Simulation summary

Ag2Sb2MnSe6 (C2/m), on the lattice of Ag2Sb2MnS6 / DFT-r2SCAN / density of states within about 0.4 eV of the Fermi energy 0.329 states/eV per atom / degree of spin polarisation around E_F 36.59 % / Voigt–Reuss–Hill shear modulus 32.45 GPa / Hill-averaged Young's modulus 87.08 GPa / maximum site-projected spin moment 4.150 μ_B / Poisson's ratio ν_H in the Hill approximation 0.342
SrPb3 (R-3m) / DFT-r2SCAN / density of states within about 0.4 eV of the Fermi energy 0.469 states/eV per atom
Sr3Ru2O7 (I4/mmm), -1.6% biaxial strain in the (001) plane / DFT-r2SCAN / density of states within about 0.4 eV of the Fermi energy 0.251 states/eV per atom / degree of spin polarisation around E_F -77.48 % / maximum site-projected spin moment 1.423 μ_B / strain energy 8.265 meV atom⁻¹ / ⟨σ_∥⟩ (tension positive) -5.756 GPa
V6CoSi7 (P4/mmm) / DFT-r2SCAN / density of states within about 0.4 eV of the Fermi energy 0.701 states/eV per atom
Ag2InSbSe4 (F222) / DFT-r2SCAN / density of states within about 0.4 eV of the Fermi energy 0.238 states/eV per atom
ZrMo2SnS8 (P2/m), at 4 GPa / r²SCAN-L / density of states within about 0.4 eV of the Fermi energy 0.335 states/eV per atom
W3TaS2Se4Te2 (P3m1) / DFT (LDA) / density of states within about 0.4 eV of the Fermi energy 0.271 states/eV per atom
V4CoNi3Si4 (Pmm2) / vdW-DF-C09 / density of states within about 0.4 eV of the Fermi energy 0.655 states/eV per atom
IrCoNi2Si8 (R-3m), at 6 GPa / r²SCAN-L / density of states within about 0.4 eV of the Fermi energy 0.192 states/eV per atom
HfRuRhIn (P4/nmm) / DFT-r2SCAN (remark: doubtful) / density of states within about 0.4 eV of the Fermi energy 0.211 states/eV per atom
Bi4S3 (R-3m) / rev-vdW-DF2 / density of states within about 0.4 eV of the Fermi energy 0.175 states/eV per atom
Pd4AgAu2 (C2/c) / DFT-r2SCAN / density of states within about 0.4 eV of the Fermi energy 0.987 states/eV per atom
MnSe (P63/mmc), spins up-down-up-down / DFT-PBEsol / density of states within about 0.4 eV of the Fermi energy 0.401 states/eV per atom / maximum site-projected spin moment 3.715 μ_B / E − E(FM start) -164.5 meV per Mn atom
WNbSeTe3 (P3m1), +1.5% shear strain between [1-100] and [11-20] / rev-vdW-DF2 / density of states within about 0.4 eV of the Fermi energy 0.512 states/eV per atom / strain energy 0.384 meV atom⁻¹ / σ_shear 0.386 GPa
ZnCuAg3 (Cm), on the lattice of ZnAuAg3 / DFT-HSE06 / density of states within about 0.4 eV of the Fermi energy 0.237 states/eV per atom
SrPdSn2 (Pnma) / DFT-r2SCAN (remark: doubtful) / density of states within about 0.4 eV of the Fermi energy 0.372 states/eV per atom
Ti2NbCo6Ni3 (R3m), -1% biaxial strain in the (11-20) plane / DFT-PBEsol / density of states within about 0.4 eV of the Fermi energy 1.101 states/eV per atom / strain energy 3.101 meV atom⁻¹ / ⟨σ_∥⟩ (tension positive) -4.509 GPa
ordered CoSe0.5S0.5 (P-3m1) / r²SCAN+rVV10 / density of states within about 0.4 eV of the Fermi energy 0.708 states/eV per atom
ordered CdSn0.5Ge0.5P2 (Ama2) / DFT-r2SCAN / density of states within about 0.4 eV of the Fermi energy 0.151 states/eV per atom
Sc3Hf2ZrRu3Ir3 (Imm2), -2.25% biaxial strain in the (010) plane / DFT-r2SCAN / density of states within about 0.4 eV of the Fermi energy 0.278 states/eV per atom / strain energy 19.06 meV atom⁻¹ / ⟨σ_∥⟩ (tension positive) -8.480 GPa
TiMo3S6Te2 (P3m1), on the lattice of ZrMo3S6Te2 / rev-vdW-DF2 / density of states within about 0.4 eV of the Fermi energy 0.255 states/eV per atom
FeCo10Ni (Pmm2), at 10 GPa / DFT-r2SCAN / density of states within about 0.4 eV of the Fermi energy 0.759 states/eV per atom / degree of spin polarisation around E_F -65.78 % / maximum site-projected spin moment 2.669 μ_B
Hf4Fe4Au2Rh2AlIn3 (Fmm2) / DFT-HSE06 / density of states within about 0.4 eV of the Fermi energy 0.217 states/eV per atom / degree of spin polarisation around E_F 42.66 % / maximum site-projected spin moment 2.924 μ_B
LaCuSb (P63/mmc) / DFT-HSE06 / density of states within about 0.4 eV of the Fermi energy 0.144 states/eV per atom